Simulation summary

PBEsol run on SrNi5P2 [Immm], (100) surface, 9.1 Å film finished: N(E) within ~0.2 eV of EF = 0.688 states/eV per atom
r2SCAN run on MgNi₂Zr, (010) slab, roughly 10 angstroms thick, using the ordered phase's crystallographic axes, outermost magnesium atoms replaced by indium finished: N(E) within ~0.2 eV of EF = 0.718 states/eV per atom
r2SCAN run on trigonal In₂NTi₆ (101̄0) surface [#164], film 5.1 angstroms in thickness finished: N(E) within ~0.2 eV of EF = 1.581 states/eV per atom
HSE06 run on Mg2Y3In [P4/mmm] finished: N(E) within ~0.2 eV of EF = 0.713 states/eV per atom
PBEsol run on AuCuInY, (110) slab, film thickness ~10 Å (remark: doubtful) finished: N(E) within ~0.2 eV of EF = 0.533 states/eV per atom
r2SCAN run on monoclinic BiGaSr₄ (010) surface [#15], film 14.7 angstroms in thickness finished: N(E) within ~0.2 eV of EF = 0.553 states/eV per atom
HSE06 run on Fe₂Pt, (001) slab, film thickness ~11 Å finished: N(E) within ~0.2 eV of EF = 0.318 states/eV per atom, spin polarization near EF = -23.99 %, maximum site-projected spin moment = 3.450 Bohr magnetons
HSE06 run on CuGaAl [P4/nmm], (100) surface, 4.1 Å film (remark: doubtful) finished: N(E) within ~0.2 eV of EF = 0.305 states/eV per atom
BEEF-vdW run on cubic Ag₂InZr (110) surface [#225], film 7.1 angstroms in thickness finished: N(E) within ~0.2 eV of EF = 0.712 states/eV per atom
PBEsol run on hexagonal MnSn (101̄0) surface [#191], film 12.3 angstroms in thickness finished: N(E) within ~0.2 eV of EF = 0.698 states/eV per atom, spin polarization near EF = -9.25 %, maximum site-projected spin moment = 2.552 Bohr magnetons
LDA run on cubic MoPdTi₂ (110) surface [#225], film 11.0 angstroms in thickness finished: N(E) within ~0.2 eV of EF = 0.782 states/eV per atom
PBEsol+SOC run on tetragonal Ir₂SnU₂ (100) surface [#127], film 3.8 angstroms in thickness finished: N(E) within ~0.2 eV of EF = 2.116 states/eV per atom, maximum site-projected spin moment = 1.463 Bohr magnetons, highest atom-resolved orbital moment mL in absolute value = 1.460 Bohr magnetons